Q: What does rev-vdW-DF2 give for N2(ads) on C6H6-precovered Mo(110) with a C6H6 areal density of 1.7 × 10^14 cm⁻² (1.75 nm² cell) (remark: this method missed its lab check on clean surfaces)?
A: The adsorption energy, with more negative values meaning stronger binding is -1.64 eV.